Calculated properties

At the DFT (PBEsol) level, a thin film exposing the (100) face of GaZn$_2$CaSi (roughly 8 angstroms thick, using the ordered phase's crystallographic axes) shows a unit cell dimension a of 4.034 angstrom, a unit-cell parameter b of 11.01 angstrom, an average distance from each atom to its closest neighbor of 2.640 angstrom and a thickness between the outermost atoms of 6.577 angstrom.
At the DFT (r2SCAN) level, Cu2CdSiS3Te (Cm) shows a unit cell dimension a of 7.998 angstrom, a unit-cell parameter b of 7.935 angstrom and a lattice constant c of 6.552 angstrom.
At the DFT (r2SCAN) level, a substitutional In impurity at the Zn site in GaZnMg (P$\bar{6}$m2) (1 of 12 replaced) shows a unit cell dimension a of 4.353 angstrom, a lattice constant c of 3.234 angstrom and a relative change in mean atomic volume of 1.597 %.
According to DFT (r2SCAN), a substitutional Zr impurity at the Pd site in pyrite-type PdN$_2$ (Pa$\bar{3}$) (1 of 16 replaced) has a unit cell dimension a of 4.999 angstrom, an avg. dopant–NN distance (6 neighbors) of 2.260 angstrom and a relative change in mean atomic volume of -0.992 %.
At the DFT (r2SCAN) level, a substitutional Ti atom (14-fold site) in A15 W (x_Ti = 12.5%) shows a unit cell dimension a of 5.051 angstrom, an avg. dopant–NN distance (14 neighbors) of 2.934 angstrom and a relative change in mean atomic volume of -0.144 %.
According to r2SCAN+rVV10, a substitutional As impurity at the Se site (site 3 of 5) in ordered GeS$_{0.125}$Se$_{0.875}$ (Pm) (1 of 14 replaced) has a unit cell dimension a of 4.549 angstrom, a unit-cell parameter b of 7.489 angstrom, a lattice constant c of 10.82 angstrom, an avg. dopant–NN distance (3 neighbors) of 2.512 angstrom and a relative change in mean atomic volume of -1.280 %.
According to DFT (r2SCAN), a substitutional Zn impurity at the Al site in AlAg (Fd$\bar{3}$m) (1 of 16 replaced) has a unit cell dimension a of 8.070 angstrom, an avg. dopant–NN distance (12 neighbors) of 2.851 angstrom and a relative change in mean atomic volume of -0.259 %.
According to DFT (r2SCAN), a substitutional P impurity at the N site (next to 6 V) in V$_2$Ti$_2$CN$_3$ (R$\bar{3}$m) (1 of 12 replaced) has a unit cell dimension a of 3.003 angstrom, a lattice constant c of 29.52 angstrom, an avg. dopant–NN distance (6 neighbors) of 2.352 angstrom and a relative change in mean atomic volume of 4.582 %.